bare Ru(0001) versus methylated amorphous SiO2 (a model of SiOCH), with 2.8 Si-CH3 and 1.4 OH per nm², initial uptake of (1-ethyl-1,4-cyclohexadiene)(ethylbenzene)ruthenium after the inhibitor aniline (100 Pa; a full layer wherever it stays), precursor at 10 Pa; transition-state theory on optB88-vdW//r2SCAN+rVV10 (no better than guessing on published processes) (remark: r2SCAN+rVV10 missed its lab check on sticking probabilities; first steps on ideal surfaces, not a film's selectivity; one patch of a glass that a learned potential made; the limits are for a further step that takes 1 s or no time; the slab may have a lower form; this approach missed its lab check on selectivity; uptake on Ru(0001) is rough; uptake on SiOCH is rough); lower limit of the common logarithm of the Ru(0001)-to-SiOCH uptake-rate ratio at 150 °C 1.1; lower limit of the common logarithm of the Ru(0001)-to-SiOCH uptake-rate ratio at 250 °C 1.3; lower limit of the common logarithm of the Ru(0001)-to-SiOCH uptake-rate ratio at 350 °C 1.5; upper limit of log10 of the uptake rate on Ru(0001) over that on SiOCH at 150 °C 3.1; upper limit of log10 of the uptake rate on Ru(0001) over that on SiOCH at 250 °C 5.5; upper limit of log10 of the uptake rate on Ru(0001) over that on SiOCH at 350 °C 6.3